DFT results

compound	system	functional	remark	quadrupole coupling C_Q of ¹⁷O [MHz]	field-gradient asymmetry η
amorphous In-Zn oxide (In:Zn = 1:3)	O atom (bonded to 4 Zn; 3.66 Å from the defect) at an O vacancy holding two H (charge +2; as one H on metal and a hydroxyl; the missing O was bonded to 1 In and 3 Zn; nearest metals In at 1.9 Å, Zn at 2.2 Å, Zn at 2.2 Å, Zn at 2.3 Å and In at 3.3 Å)	r²SCAN	such values missed their lab check; a learned potential made the glass	1.48	0.51